Computed values

Calculations on an adlayer of atomic N on Mo/N-terminated β-Mo2N(001) (A = 1.08 nm²) with optB88-vdW//rev-vdW-DF2 (remark: not checked against measurements; the surface itself rearranges) yield an average formation energy per adsorbate at a coverage of 9.3 nm⁻², relative to gas-phase N2 of -1.03 eV.
With transition-state theory on r²SCAN+rVV10, we obtain for the reaction N-SiCl3* + NH3 → N-SiCl2(NH2)* + HCl (co-reactant's ligand exchange; following N-H* + SiCl4 → N-SiCl3* + HCl; the grafted Si is bonded to one NH of the surface) on β-Si3N4(0001) surface with 6.0 NH2/nm² and 6.0 NH/nm² (surface supercell of 1.50 nm²) (remark: this method missed its lab check on barriers; the products lie above the transition state) a common logarithm of the barrier-crossing frequency per free site, in s⁻¹, from the gas at 1 Torr and 100 °C of -0.7, a common logarithm of the barrier-crossing frequency per free site, in s⁻¹, from the gas at 1 Torr and 200 °C of -0.3, a common logarithm of the barrier-crossing frequency per free site, in s⁻¹, from the gas at 1 Torr and 300 °C of 0.0, a common logarithm of the barrier-crossing frequency per free site, in s⁻¹, from the gas at 1 Torr and 400 °C of 0.2, a log₁₀ of the first-order rate constant for reaction from the adsorbed state, in s⁻¹, at 100 °C of 7.9 and a log₁₀ of the first-order rate constant for reaction from the adsorbed state, in s⁻¹, at 200 °C of 9.0.
Calculations on a 3-atom W cluster on W(110), with half a layer of O in threefold hollows (2×1) (energetically lowest form found, including reactive binding to the surface) with DFT-PBEsol (remark: the same calculation in r2SCAN+rVV10 missed its lab check; it reacts with the surface, and a lower structure may well be missing) yield a binding energy per atom relative to isolated adatoms (positive = bound) of 1.27 eV, an energy per atom relative to the bulk metal of 1.20 eV and an energy released per atom on forming the adsorbed cluster from free gas-phase atoms (positive if exothermic) of 7.94 eV.
Calculations on a Zn atom (bonded to 4 O at 1.86 to 2.13 Å) in low-density non-crystalline InGaZnO4 (mass density 4.75 g/cm³) (pristine structure from quench run 5) with DFT (r2SCAN) (remark: such values missed their lab check; a learned potential made the glass) yield a ⁶⁷Zn quadrupole coupling constant (C_Q) of -39.7 MHz and a η (EFG) of 0.71.